Calculated properties

amorphous In-Zn mixed oxide with a molar In-to-Zn ratio of 1:3, O atom (neighbours Zn at 2.00 Å (which has 5 O), Zn at 2.03 Å (4 O), Zn at 2.03 Å (5 O), In at 2.11 Å (5 O); 2.57 Å from the defect) at interstitial H (charge 0; as H on metal; nearest metals Zn at 1.7 Å, Zn at 2.1 Å, Zn at 2.5 Å, Zn at 2.8 Å and Zn at 3.1 Å) by LAK on r2SCAN geometries (remark: a learned potential made the glass; the structure isn't a minimum in HSE06; this form is never the stable one in HSE06) => isotropic ¹⁷O hyperfine coupling -31.4 MHz, principal ¹⁷O hyperfine value (smallest in size) -14.3 MHz, principal ¹⁷O hyperfine value (middle in size) -14.4 MHz, principal ¹⁷O hyperfine value (largest in size) -65.4 MHz
h-BN (P6<sub>3</sub>/mmc, #194), boron vacancy (VB), at the measured lattice, charge -2, spin 1/2, about Cs symmetry, nucleus: B with 3 N at 1.39 to 1.47 Å, 1.39 Å from the atom with the most spin, mean of 2 alike by r2SCAN on HSE06 geometries (remark: in a test radical the isotropic part was over 25% off the all-electron value) => isotropic ¹¹B hyperfine coupling a -11.0 MHz, axial ¹¹B hyperfine coupling b (A∥ = a + 2b) 3.31 MHz